{"compound": "4H-SiC:Al (P63mc, 1.56% of C sites, [Al] = 7.6×10²⁰ cm⁻³)", "system": "neutral dopants periodically arranged on hexagonal sites (4 Si neighbors, symmetry 3m), undoped lattice constants from r2SCAN, SOC omitted", "method": "LAK on r²SCAN geometries", "remark": "not checked against measurements; another form is close in energy, and other methods may prefer it", "doping-induced shift ΔE of the lowest sublevel of the split CB edge for minority-spin electrons [eV]": -0.134, "minority-spin spectral weight of the lowest CBM sublevel [%]": 29, "energy of the second-lowest minority-spin CBM-derived level relative to the undoped CBM [eV]": 0.028, "spectral weight of the second-lowest minority-spin level derived from the conduction-band edge [%]": 66}
{"compound": "Al(N(CH3)2)(Me-amd)* → Al(N(CH3)2)* + Me-amd* on the Al/Ni-terminated NiAl(110) surface", "system": "Me-amd: N,N'-dimethylacetamidinate", "method": "RPBE//rev-vdW-DF2", "remark": "the saddle has no imaginary mode on a rigid slab; DFT didn't follow the whole path", "activation barrier relative to the adsorbed reactant [eV]": 1.28}
{"compound": "amorphous SiO2 film surface with an areal OH density of 4.1/nm²", "system": "Mo(CO)6 adsorbed on a full inhibitor layer of trimethoxy(propyl)silane (bound by Si(nPr)(OMe)3 + H* → SiC5H13O2* + CH4O; 2.8 per nm²), supercell area of 1.45 nm²", "method": "HSE06-D3(BJ)//r²SCAN+rVV10", "remark": "not checked against measurements; one patch of a glass that a learned potential made; the slab has a lower form", "energy of molecular adsorption, with negative values meaning bound [eV]": -0.52}
{"compound": "monoclinic HfO2", "space_group": "P21/c, No. 14", "system": "Fe at an interstitial site, defect conc. 1E20/cm3, q = +3, 3 unpaired e⁻, excl. free-carrier scattering", "method": "PBEsol (partly with r²SCAN force constants) + T-matrix and Boltzmann transport", "remark": "the same calculation in r2SCAN missed its lab check on dopants that give free carriers; the defect's scattering is probably a little low; leaves out scattering by the defect's spin or reorientation; the host's anharmonic force constants fit less well than usual", "mean inverse phonon lifetime at 1.5 THz from defect-induced force-constant changes alone [ns⁻¹]": 6.7, "mean inverse phonon lifetime at 2 THz from defect-induced force-constant changes alone [ns⁻¹]": 21, "mean inverse phonon lifetime at 3 THz from defect-induced force-constant changes alone [ns⁻¹]": 70, "mean inverse phonon lifetime at 4 THz from defect-induced force-constant changes alone [ns⁻¹]": 100, "mean inverse phonon lifetime at 6 THz from defect-induced force-constant changes alone [ns⁻¹]": 120, "mean inverse phonon lifetime at 8 THz from defect-induced force-constant changes alone [ns⁻¹]": 120}